Within the RPA on the volume (on r2SCAN's orbitals), MgReN3 (C2/c) is found to have a volume by the RPA of 13.27 Å³ per atom.
AuCoO2 (P6_3/mmc) was studied in the RPA on the volume (on r2SCAN's orbitals), where its volume by the RPA equals 11.09 Å³ per atom.